Computed values

formula & method & remark & energy of the segregated solute minus that at its most stable site in bulk Ir [eV] \\
\hline
Re diffusion along the Σ5 (310)[001] symmetric tilt grain boundary in fcc Ir & DFT (r2SCAN) & this method missed its lab check; not relaxed in its magnetic state & -0.26 \\